First-principles data

formula  case  method  remark  2D density of Hf(film)···Nb(electrode) close contacts [per nm²]  shortest Hf(film)–Nb(electrode) distance [Å]  mean separation of film Hf and electrode Nb atoms in contact across the interface [Å]
short-circuited Mo(110)/Pca2_1-Hf0.5Zr0.5O2(001)/Mo(110) heterostructure  8 cation planes thick, ordered alloy, bcc Mo strained to fit the film, abrupt single-domain model, polarization counted from cubic fluorite, with Nb in place of the metal of the electrode's first plane at its top interface, polarized away from the top interface, at the interface that the polarization points away from  r2SCAN+rVV10  not checked against measurements  11.4  3.08  3.40